Simulation summary

GGA-PBEsol gives NaYCo4O8 [F-43m] (-2% biaxial strain in the (001) plane) a volume of 10.2 Å³ per atom.